DFT results

At the DFT (r2SCAN) level, Li8N2Se (I41md) shows a highest LO frequency of the IR-active modes of 713 cm-1.
According to DFT (r2SCAN), BiCd2O6As (Cmc21) has a highest LO frequency of the IR-active modes of 830 cm-1.
According to DFT (r2SCAN), AgScC2O6 (C2/c) has a highest LO frequency of the IR-active modes of 1641 cm-1.
According to r2SCAN and r2SCAN+rVV10, Ag2CdSnS4 (Pc) has a highest LO frequency of the IR-active modes of 365 cm-1.
According to DFT (r2SCAN), Ti2Pt2AlSb (I-42d) has a highest LO frequency of the IR-active modes of 338 cm-1.
At the DFT (r2SCAN) level, LiNbO3-type ZnTiO3 (R3c) shows a highest LO frequency of the IR-active modes of 790 cm-1.
According to DFT (r2SCAN), NaTiO5As (P21/c) has a highest LO frequency of the IR-active modes of 941 cm-1.
At the DFT (r2SCAN) level, TbLiO2 (Pnma) shows a highest LO frequency of the IR-active modes of 704 cm-1.
According to r2SCAN and r2SCAN+rVV10, Sr2Ca2Bi2Se (I4/mmm) has a highest LO frequency of the IR-active modes of 358 cm-1.
At the r2SCAN+rVV10 and HSE06 level, RbCeSe2 (R-3m) shows a highest LO frequency of the IR-active modes of 200 cm-1.
At the DFT (r2SCAN) level, double perovskite Ba2MgWO6 (Fm-3m) shows a highest LO frequency of the IR-active modes of 702 cm-1.
At the PBEsol+U level, Mo2CaO4 (Fd-3m) shows a highest LO frequency of the IR-active modes of 617 cm-1.
According to DFT (r2SCAN), BiCa2SbO6 (R-3) has a highest LO frequency of the IR-active modes of 679 cm-1.
According to DFT (r2SCAN), MgS2 (Pa-3) has a highest LO frequency of the IR-active modes of 360 cm-1.
According to r2SCAN+rVV10 and PBEsol+U, In4MnZnS8 (Cm) has a highest LO frequency of the IR-active modes of 392 cm-1.
At the DFT (r2SCAN) level, SnMgNa2 (P63/mmc) shows a highest LO frequency of the IR-active modes of 254 cm-1.
According to DFT (r2SCAN), CdC7H2O6·3H2O (P1) has a highest LO frequency of the IR-active modes of 3717 cm-1.
At the r2SCAN and r2SCAN+rVV10 level, RbPrS2 (R-3m) shows a highest LO frequency of the IR-active modes of 286 cm-1.
According to r2SCAN+U and HSE06, tetragonal CoLa2O4 (I4/mmm) has a highest LO frequency of the IR-active modes of 713 cm-1.
According to DFT (r2SCAN), RuAsTe (P21/c) has a highest LO frequency of the IR-active modes of 317 cm-1.
According to DFT (r2SCAN), ZnCu2SiSe2S2 (Fmm2) has a highest LO frequency of the IR-active modes of 483 cm-1.
According to DFT (r2SCAN), rock-salt CaS has a highest LO frequency of the IR-active modes of 350 cm-1. Experimentally, it has a zone-centre LO phonon of 342 cm⁻¹.
According to PBEsol+U, Cu3Ba2F12 (P-1) has a highest LO frequency of the IR-active modes of 542 cm-1.
At the DFT (r2SCAN) level, Cd(OH)2 (Cm) shows a highest LO frequency of the IR-active modes of 3777 cm-1.